Calculated properties

Al₄Cu₃Mn(110) (space group P4/mmm), film thickness 6.2 Å | HISS | electronic DOS in a window of about ±0.2 eV centered on the Fermi energy: 0.238 states/eV per atom | spin polarisation of the electronic states near the Fermi level: -26.03 % | largest atomic spin magnetic moment: 4.267 μ_B